[DFT-r2SCAN] Sr2RhPd3In4 (space group #115): CIELAB lightness = 84, a* (CIELAB colour) = 0.00, b* coordinate in CIELAB colour space = 10, CIELAB chroma C* = 10
[DFT-r2SCAN] Zn5Ga2 (space group Ibam): CIELAB lightness = 93, a* (CIELAB colour) = 0.00, b* coordinate in CIELAB colour space = 0.00, CIELAB chroma C* = 0.00
[DFT-r2SCAN] YAu2Sn2 (space group P21/m): CIELAB lightness = 82, a* (CIELAB colour) = -1, b* coordinate in CIELAB colour space = 1, CIELAB chroma C* = 2
[r2SCAN+rVV10] Rb3Sn4Br12 (space group #204): CIELAB lightness = 52, a* (CIELAB colour) = -7, b* coordinate in CIELAB colour space = -7, CIELAB chroma C* = 9
[DFT-r2SCAN] Sr2Au4In3Al (space group #115): CIELAB lightness = 87, a* (CIELAB colour) = -3, b* coordinate in CIELAB colour space = 6, CIELAB chroma C* = 6
[DFT-r2SCAN] Y3Ag4Sn4 (space group Immm): CIELAB lightness = 75, a* (CIELAB colour) = 1, b* coordinate in CIELAB colour space = -2, CIELAB chroma C* = 2
[DFT-r2SCAN] Ni8Al2As (space group #71): CIELAB lightness = 80, a* (CIELAB colour) = 1, b* coordinate in CIELAB colour space = 7, CIELAB chroma C* = 7
[DFT-r2SCAN] Y3Zn2Ga7 (space group Cmmm): CIELAB lightness = 81, a* (CIELAB colour) = 0.00, b* coordinate in CIELAB colour space = 1, CIELAB chroma C* = 1
[DFT-r2SCAN] Nb10Sn7 (space group P-31m): CIELAB lightness = 76, a* (CIELAB colour) = 0.00, b* coordinate in CIELAB colour space = 3, CIELAB chroma C* = 3
[DFT-r2SCAN] YPtSn3 (space group #107): CIELAB lightness = 83, a* (CIELAB colour) = -1, b* coordinate in CIELAB colour space = 3, CIELAB chroma C* = 3
[DFT-r2SCAN] Ni2PdSe4 (space group #2): CIELAB lightness = 80, a* (CIELAB colour) = -1, b* coordinate in CIELAB colour space = 7, CIELAB chroma C* = 7
[DFT-r2SCAN] NbPt12Ga3 (space group P4/mmm): CIELAB lightness = 83, a* (CIELAB colour) = -2, b* coordinate in CIELAB colour space = 0.00, CIELAB chroma C* = 2
[DFT-r2SCAN] Y4Au3Zn (space group #25): CIELAB lightness = 82, a* (CIELAB colour) = -3, b* coordinate in CIELAB colour space = 13, CIELAB chroma C* = 13
[r2SCAN+rVV10] CaIn5S8 (space group #216): CIELAB lightness = 50, a* (CIELAB colour) = -2, b* coordinate in CIELAB colour space = -8, CIELAB chroma C* = 8
[DFT-r2SCAN] BaPd5 (space group #191): CIELAB lightness = 79, a* (CIELAB colour) = 4, b* coordinate in CIELAB colour space = 0.00, CIELAB chroma C* = 4
[DFT-r2SCAN] Ba3Mg8Zn3 (space group #71): CIELAB lightness = 84, a* (CIELAB colour) = 3, b* coordinate in CIELAB colour space = 2, CIELAB chroma C* = 4